Simulation summary

[DFT-r2SCAN] interstitial Rh in amorphous Na2Si2O5, 0 charge state, average over supercells (remark: a learned potential made the glass): Bader charge of rhodium (Rh) at the beginning of the diffusion hop = -0.03 e, N↑ − N↓ in the initial state of migration = 1 μ_B, d_min(Rh–X), X = any atom, migration initial state = 2.08 Å, network deformation energy of the glass in the initial configuration of the diffusion hop = 3.02 eV